Calculated properties

transition-state theory on HSE06-D3(BJ)//r²SCAN+rVV10 gives the reaction O-H* + Y(MeCp)3 → O-Y(MeCp)2* + MeCpH (Y(MeCp)3 = tris(methylcyclopentadienyl)yttrium) at a full inhibitor layer of (dimethylamino)trimethylsilane (bound by SiMe3(NMe2) + H* → SiC3H9* + C2H7N; 2.5 per nm²), less one molecule per cell, on amorphous HfO2 with 6.7 OH per nm² (1.19 nm² cell, gas at 10 Pa) (remark: not checked against measurements; one patch of a glass that a learned potential made; with estimated vibrations) a log₁₀ of the net reaction rate per surface site (s⁻¹) at 150 °C, side reactions ignored of -4.5, a log₁₀ of the net reaction rate per surface site (s⁻¹) at 250 °C, side reactions ignored of -4.3 and a log₁₀ of the net reaction rate per surface site (s⁻¹) at 350 °C, side reactions ignored of -4.2.